DFT results

At the PBEsol ΔSCF on r2SCAN+rVV10 geometries level, a surface Ge atom (bonded to 4 Ge, and to Mo of the adsorbate; 1.8 Å below the adsorbate-free surface's top heavy atom) beside the adsorbed product of the step MoO2Cl2 → MoO2Cl* + Cl* on bare Ge(100), with buckled dimers (p(2×2)) (coverage 0.78 per nm²) (remark: its lab check passed, but had no case like this; a 3p hole stands in for the 3d one; the product may have lower forms) shows a core-level Ge 3d5/2 binding energy (from the vacuum level of the adsorbate-free surface, calibrated to one measured line) of 33.80 eV and a core-level Ge 3d5/2 binding-energy shift (relative to the substrate's own line) of -0.02 eV.